formula  case  functional  remark  CBM depth below vacuum [eV]
molybdenum(IV) selenide  2D sheet  r2SCAN  -  3.8
ScSbSe<sub>2</sub>Te  2D sheet  PBE  doubtful  3.9
MoTe2  sheet  PBEsol  -  3.7
aluminium monoselenide  2D sheet, +1.5% uniaxial strain along a shortest lattice vector, other dimensions held  LDA  -  3.6
BiScSeTe<sub>2</sub>  2D sheet  r2SCAN  doubtful  5.0
platinum disulphide  2D sheet, +1.2% biaxial strain in its plane  PBE  -  4.6
InGaSe2  sheet  PBE+D3  -  4.3
Hf<sub>3</sub>S<sub>5</sub>Se  2D sheet  r2SCAN  -  5.0